A (410) slab of calcium magnesium fluoride Ca3Mg5F16 (P2/c) was studied in r²SCAN+rVV10, where its surface energy equals 0.85 J m⁻².

Within r2SCAN meta-GGA, a (20-21) slab of zirconium beryllium hydride Zr2Be4H3 (P6/mmm) (another cut) is found to have a surface energy of 1.86 J m⁻².

Ag5BiCs12CuTe24V5(01-1) (P1) was studied in r²SCAN+rVV10, where its surface energy equals 0.23 J m⁻².

A (10-10) slab of V9Mn8Fe2 intermetallic (R3) was studied in r2SCAN meta-GGA, where its surface energy equals 2.37 J m⁻².

A (001) slab of NbAu2 intermetallic (I4/mmm) was studied in r2SCAN meta-GGA, where its surface energy equals 1.16 J m⁻².

Within r²SCAN+rVV10, the (11-2) surface of alpha-LaS2 (P21/c) is found to have a surface energy of 0.79 J m⁻².

A (112) slab of Co2Ir3 intermetallic (C2/m) was studied in r2SCAN meta-GGA, where its surface energy equals 2.26 J m⁻².

BNb11Si11V(001) (Imm2) was studied in r2SCAN meta-GGA, where its surface energy equals 1.83 J m⁻².

A (100) slab of LiLa4Ni intermetallic (F-43m) (no spin) was studied in r2SCAN meta-GGA, where its surface energy equals 0.78 J m⁻².

A (11-23) slab of gold indium antimonide Au4In3Sb3 (P3m1) was studied in r2SCAN meta-GGA, where its surface energy equals 0.53 J m⁻².

A (102) slab of LiCu3 intermetallic (Pmmn) was studied in r2SCAN meta-GGA, where its surface energy equals 1.25 J m⁻².

Within r2SCAN meta-GGA, the (2-1-13) surface of TiVMoN3 (R3) is found to have a surface energy of 3.04 J m⁻².

Ag5AuBiCs12Se4Ta5Te20(012) (F222) was studied in r2SCAN meta-GGA (remark: perhaps lowered by a distortion), where its surface energy equals 0.12 J m⁻².

O3Te(01-15) (R-3c) was studied in r2SCAN meta-GGA, where its surface energy equals 1.55 J m⁻².

Within r2SCAN meta-GGA, a (11-2) slab of aluminum zirconium fluoride AlZrF7 (P2_1/c) is found to have a surface energy of 0.66 J m⁻².

CrN17O7Zr15(1-31) (P1) was studied in r2SCAN meta-GGA, where its surface energy equals 1.36 J m⁻².

Within r2SCAN meta-GGA, NNd5Se4(11-1) (C2/m) is found to have a surface energy of 0.74 J m⁻².

Within r2SCAN meta-GGA, a (130) slab of tantalum gallium nitride Ta3GaN (Cmcm) is found to have a surface energy of 1.72 J m⁻².

Ba5BiGeNaO2(001) (Pnnm) was studied in r2SCAN meta-GGA (remark: may be polar), where its surface energy equals 0.59 J m⁻².

Within r²SCAN+rVV10, a (010) slab of scandium hafnium nitride Sc5HfN5 (C2/m) is found to have a surface energy of 1.60 J m⁻².

A (100) slab of barium neodymium osmium silicide BaNd4Os5Si15 (I4) was studied in r2SCAN meta-GGA, where its surface energy equals 1.48 J m⁻².

Within r2SCAN meta-GGA, the (110) surface of Na3CuCdMo3O12 (Ia-3) (remark: perhaps lowered by a distortion) is found to have a surface energy of 0.58 J m⁻².

A (10-11) slab of Zr4W3Re5 intermetallic (R-3m) was studied in DFT (PBEsol), where its surface energy equals 3.09 J m⁻².

The (001) surface of Ni2Pb3Bi4 (Pmn21) (no spin) was studied in r2SCAN meta-GGA, where its surface energy equals 0.17 J m⁻².

The (110) surface of CuSi2N3 (Cc) was studied in r2SCAN meta-GGA (remark: may be polar), where its surface energy equals 2.19 J m⁻².

A (110) slab of manganese iron boride MnFe2B (Pnma) was studied in r2SCAN meta-GGA, where its surface energy equals 2.54 J m⁻².

Within r2SCAN meta-GGA, a (001) slab of scandium nickel silicide Sc3Ni2Si3 (Cmcm) (no spin) is found to have a surface energy of 1.60 J m⁻².

Within r2SCAN meta-GGA, CdGe2NiO6(22-1) (C2/c) is found to have a surface energy of 1.03 J m⁻².

Within r2SCAN meta-GGA, a (011) slab of Y2OsPtAl2 intermetallic (Pmc2_1) is found to have a surface energy of 1.39 J m⁻².

Within r2SCAN meta-GGA, a (011) slab of YZrRe2Os2 intermetallic (Cmc2_1) is found to have a surface energy of 2.52 J m⁻².

GePt2Si(10-1) (P2_1/m) was studied in DFT (PBEsol), where its surface energy equals 1.33 J m⁻².

A (111) slab of Mn2HfAl intermetallic (Fm-3m) was studied in r2SCAN meta-GGA, where its surface energy equals 1.97 J m⁻².